* Os_1 on clean TaC(100): r²SCAN+rVV10 distance to the nearest C atom (at its lowest site) 1.86 Å, height above the clean surface's outermost atom (at its lowest site) 1.66 Å, Bader charge (at its lowest site) -0.56 e, magnitude of its Hirshfeld spin moment (at its lowest site) 0.00 μB